First-principles data

Task: estimate the r²SCAN+rVV10 result for an m-HfO₂ (011) slab in vacuum (P21/c, 8 cation layers) (after in-plane lattice relaxation, areas referred to the as-cut slab, bare surfaces) (remark: not checked against measurements; the k-mesh can miss a band edge).
Answer: average ionization potential of the two surfaces 6.42 eV, depth of the conduction band minimum below the vacuum level, averaged over both faces 1.88 eV and calculated bandgap energy (counting any surface states) 4.53 eV

Task: estimate the HSE06 on r²SCAN+rVV10 geometries result for an m-ZrO₂ (1̄11) slab in vacuum (P21/c, 3 cation layers) (4 H₂O adsorbed on each surface per 44 Å² cell) (remark: not checked against measurements; some molecules are loosely bound and turn easily; sensitive to the arrangement of H; the k-mesh can miss a band edge).
Answer: depth of the valence band maximum below the higher of the two surface vacuum levels 7.33 eV, ionization energy of the surface with the lower vacuum level 6.41 eV, electron affinity (EA) at the higher-vacuum-level face 1.85 eV, electron affinity (EA) on the lower-vacuum-level side 0.93 eV and calculated bandgap energy (counting any surface states) 5.48 eV

Task: estimate the r²SCAN+rVV10 result for an unsupported 3-cation-layer (101) slab cleaved from ferroelectric o-Hf₀.₅Zr₀.₅O₂ (Pca21) (bulk P ∥ c, alternating Hf/Zr planes, unpassivated, faces labeled by P as cut) (remark: not checked against measurements; the film left that phase as it relaxed, and what it became depends on the search; the k-mesh can miss a band edge).
Answer: ionization potential E_vac − E_VBM at the positively polarized surface 7.10 eV, ionization energy of the negative polar surface 7.03 eV, Eea (positively polarised face) 3.22 eV, depth of the conduction band minimum below the vacuum level of the negative polar face 3.15 eV and calculated bandgap energy (counting any surface states) 3.88 eV

Task: estimate the one-shot HSE06 on r²SCAN+rVV10 orbitals and geometries result for a free-standing TiO₂(001) thin film (rutile, P42/mnm, 9 cation layers) (adsorbate-free) (remark: not checked against measurements; the k-mesh can miss a band edge).
Answer: average ionization potential of the two surfaces 6.80 eV

Q: What does r²SCAN+rVV10 give for a free-standing (11-20) film of 6 cation layers cut from α (corundum, R-3c) Al2O3 (indexed on a 4.8 × 4.8 × 13.0 Å cell, with 1 H2O taken up on each face per 36 Å² cell) (remark: not checked against measurements; sensitive to the arrangement of H; the k-mesh can miss a band edge)?
A: The average ionization potential of the two surfaces is 6.50 eV, the depth of the conduction band minimum below the vacuum level, averaged over both faces is 1.69 eV and the calculated bandgap energy (counting any surface states) is 4.82 eV.

Q: What does r²SCAN+rVV10 give for a free-standing SnO₂(100) thin film (rutile, P42/mnm, 6 cation layers) (2×1 surface supercell (30 Å²), each surface carrying 2 substitutional NH on O sites) (remark: the same calculation in HSE06 missed its lab check; sensitive to the arrangement of H; the k-mesh can miss a band edge)?
A: The ionisation energy from the bulk band edge (face with the higher vacuum level) is 7.21 eV and the IE from the bulk valence band edge (lower-E_vac face) is 6.16 eV.

Q: What does HSE06 on r²SCAN+rVV10 geometries give for an unsupported MgO(210) film (NaCl structure, Fm-3m, 5 cation layers) (adsorbate-free) (remark: this method missed its lab check; the k-mesh can miss a band edge)?
A: The E_vac − E_VBM(bulk) averaged over both surfaces is 5.94 eV.